Computed values

Crystal  Space group  System  Method  Remark  Result
tetragonal Nb$_{3}$IrPt$_{2}$  P4/mmm, #123  (110) face, 7.9 Å film  r²SCAN  -  E$_{vac}$ − E$_{F}$ 4.48 eV
orthorhombic Ca$_{6}$Pt$_{5}$Au  Immm, #71  (001) face, 22.0 Å film  GGA-PBEsol  -  density of states within about 0.2 eV of the Fermi energy 0.213 states/eV per atom
monoclinic ordered Zr$_{0.5}$Ti$_{0.5}$Se$_{2}$  P2/m, #10  Ga substituting for Ti, 1 in 4  rVV10  -  density of states within about 0.4 eV of the Fermi energy 0.290 states/eV per atom
monoclinic La$_{4}$Ir$_{3}$RhAu$_{2}$  Cm, #8  -  r²SCAN  -  polycrystalline transverse sound velocity 1.321 km/s; θ$_{D}$^el 155.5 K
cubic Y$_{4}$FeGa$_{12}$  Im-3m, #229  neutral Ga vacancy (5-fold site), 34-atom cell  HSE  -  density of states within about 0.4 eV of the Fermi energy 0.264 states/eV per atom; spin polarization P close to the Fermi level -6.39 %; max. atomic spin moment m$_{s}$ 2.922 μ_B
TaNb2Mo3  Cmm2  -  r²SCAN+SOC  doubtful: it includes the strain energy of another functional's geometry  ΔE$_{f}$ -0.08 eV atom⁻¹
rhombohedral Ta$_{4}$Mo$_{2}$RuCo  R-3m, #166  -  HSEsol  -  density of states within about 0.4 eV of the Fermi energy 0.289 states/eV per atom; spin polarization P close to the Fermi level 24.67 %; max. atomic spin moment m$_{s}$ 1.822 μ_B
monoclinic In$_{2}$GaBP$_{4}$  Pm, #6  Ge substituting for P (site 4 of 4), 1 in 16  AM05  doubtful: it includes the strain energy of another functional's geometry  substitution energy E$_{sub}$ 0.31 eV
orthorhombic ordered Ga$_{0.2}$Al$_{0.8}$As$_{0.2}$Sb$_{0.8}$  Imm2, #44  (100) face, 6.4 Å film  r²SCAN+SOC  doubtful: it includes the strain energy of another functional's geometry  surface energy per unit area 0.68 J/m²
CsCl-type AlY  -  (110) face, 15.1 Å film  DFT-LDA  doubtful: it includes the strain energy of another functional's geometry  surface energy per unit area 1.32 J/m²
monoclinic AuAsTe$_{4}$  C2/m, #12  -  r²SCAN  -  unit-cell parameter a 12.77 Å; cell length b 4.235 Å; unit cell dimension c 7.196 Å
tetragonal CuInTe$_{2}$  I-42d, #122  Zr substituting for Cu, 1 in 8  PET-OMat-S+D3(BJ) (machine-learned potential)  -  substitution energy E$_{sub}$ 0.83 eV
rhombohedral Cs$_{4}$ZnAs$_{2}$  R-3m, #166  -  r²SCAN  -  unit-cell parameter a 6.275 Å; unit cell dimension c 28.29 Å
monoclinic Ba$_{2}$ZnSi$_{2}$O$_{7}$  C2/c, #15  H substituting for O (site 4 of 4), 1 in 14  AM05  doubtful: it includes the strain energy of another functional's geometry  substitution energy E$_{sub}$ 6.00 eV
cubic Mg$_{2}$RhAu  Fm-3m, #225  neutral Au vacancy, 32-atom cell  r²SCAN  -  density of states within about 0.4 eV of the Fermi energy 0.357 states/eV per atom
tetragonal Ba$_{2}$SrMg  P4mm, #99  (110) face, 15.0 Å film  BEEF-vdW  doubtful: it includes the strain energy of another functional's geometry  surface energy per unit area 0.38 J/m²
tetragonal B$_{5}$N$_{4}$P  I-4, #82  C substituting for N, 1 in 16  PET-OMat-S (machine-learned potential)  -  substitution energy E$_{sub}$ 2.32 eV
In4AlPAs4  I-4m2  (100) surface, 4.2 Å film  HISS  -  VBM depth below vacuum 5.85 eV
alpha-AgGaO2  R-3m  Cr substituting for Ga, 25% Cr  mBJ  -  net magnetic moment of the simulation cell (spin only) 3 μ_B; max. atomic spin moment m$_{s}$ 2.764 μ_B
tetragonal YSc$_{2}$Sb$_{3}$  I4/mmm, #139  (100) face, 6.3 Å film  HSE  doubtful: it includes the strain energy of another functional's geometry  surface energy per unit area 1.18 J/m²
tetragonal AgH$_{4}$WNS$_{4}$  I-4, #82  Ge substituting for N, 1 in 4  HSE06+D3(BJ)  -  computed largest eigenvalue gap in the neighborhood of the Fermi level 2.545 eV; computed E$_{LUMO}$ − E$_{HOMO}$ 0.000 eV
tetragonal ordered Nb$_{2}$W$_{2.5}$Mo$_{0.5}$  P4/mmm, #123  -  SevenNet-l3i5 (machine-learned potential)  -  ΔE$_{f}$ -0.10 eV atom⁻¹
YAgSnTe3  P21/m  neutral Ag vacancy, 24-atom cell, from the pure elements  vdW-DF-cx  doubtful: it includes the strain energy of another functional's geometry  formation energy E$_{f}$ 0.94 eV
triclinic ordered CoPTe$_{0.625}$Se$_{0.375}$  P1, #1  -  HSE  -  ΔE$_{f}$ -0.37 eV atom⁻¹
monoclinic ordered Hg$_{0.2}$Mg$_{0.1}$Zn$_{0.7}$Se$_{0.2}$Te$_{0.8}$  Cm, #8  -  r²SCAN  doubtful: it includes the strain energy of another functional's geometry  ΔE$_{f}$ -0.57 eV atom⁻¹
monoclinic Al$_{3}$Ga$_{3}$S$_{6}$Te$_{2}$Se  Cm, #8  -  GGA-PBEsol  -  ΔE$_{f}$ -0.69 eV atom⁻¹
Ti6NO  P-31c  (10-11) surface, 8.0 Å film  BEEF-vdW  doubtful: it includes the strain energy of another functional's geometry  surface energy per unit area 2.25 J/m²
monoclinic ordered Mg$_{0.5}$Zn$_{0.5}$Te$_{0.75}$Se$_{0.25}$  Pm, #6  -  HSE  -  energy of mixing ΔE$_{mix}$ (reference states: MgZnTe$_{2}$ and MgZnSe$_{2}$, both in space group Pm) 7.099 meV per atom
orthorhombic Y$_{2}$ZnAl$_{3}$  Fmmm, #69  neutral Zn vacancy, 36-atom cell  r²SCAN  -  average outward displacement of the defect's nearest neighbors -0.052 Å; greatest distance moved by any host atom 0.156 Å
rhombohedral ScIn$_{2}$Se$_{4}$  R-3m, #166  -  BEEF-vdW  -  density of states within about 0.2 eV of the Fermi energy 0.614 states/eV per atom
tetragonal SiS$_{2}$  P4$_{2}$/nmc, #137  -  DFT-LDA  -  m$_{e}$* 0.40 m0
orthorhombic TiCu$_{3}$  Pmmn, #59  (100) face, 6.4 Å film  r²SCAN  -  surface energy per unit area 1.96 J/m²